Ag3Zn4In [Pmma]; r²SCAN; formation energy per atom 0.01 eV per atom
RbLiSb2Se4 [Cmcm]; r2SCAN+rVV10; formation energy per atom -0.73 eV per atom
Cs2PdH6 [Fm-3m]; r²SCAN; formation energy per atom -0.29 eV per atom
TcAlGe [I4mm]; r²SCAN; formation energy per atom -0.46 eV per atom
Ti2Ni3Pd3 [Pmmm]; r²SCAN; formation energy per atom -0.50 eV per atom
Gd4Cu2O [I4/mmm]; r²SCAN; formation energy per atom -0.91 eV per atom
Ba2Sc2O5 [P4/mmm]; r²SCAN; formation energy per atom -3.39 eV per atom
RaSbO2I [Cmcm]; r2SCAN+rVV10; formation energy per atom -2.05 eV per atom